Simulation summary

| Compound | Symmetry | Case | Functional | Remark | Work function [eV] |
|---|---|---|---|---|---|
| Hf₄IrAs(101) | P4/mcc | 8.4 Å thick film | PBEsol | doubtful: the differences between the cells may be largely numerical noise or rounding | 3.8 |
| Sr₃Au₄Cu₂(110) | C2/m | 8.3 Å thick film | HSE06 | - | 2.9 |
| MgYPd₄Sn₂(11-20) | R-3m | 11.5 Å thick film | r2SCAN+D3(BJ)-ATM | - | 3.8 |
| Sc₃Zr | - | slab cut parallel to the (0001) plane, t ≈ 8 Å, outermost Sc atoms replaced with Y | r2SCAN | - | 3.7 |